Computed values

r2SCAN predicts that rhombohedral CaZn$_{2}$TeO$_{6}$ in R3, #146 has a refractive index n$_{⊥}$ for polarisation normal to c of 1.966 and a refractive index for light polarized along the c axis of 1.925.